Simulation summary

1. Ti at the Σ3 (112)[1-10] symmetric tilt grain boundary in bcc Mo, one solute atom per 0.73 nm²: DFT (PBEsol) (remark: the same calculation in r2SCAN missed its lab check) segregation energy from a substitutional site in bulk Mo (negative if bound) (most stable site) 0.15 eV
2. interfacial Mn at coincident Mo(001)/TiN(001), one solute per 0.79 nm² of interface, lattice-matched at 8:9 surface cells with a 45° twist, mismatch strain of -0.7% and -0.7% taken up by TiN: RPBE (remark: not checked against measurements; an idealized interface, with no sites tried inside the TiN) segregation energy from a substitutional site in bulk Mo (negative if bound) (most stable site) -1.26 eV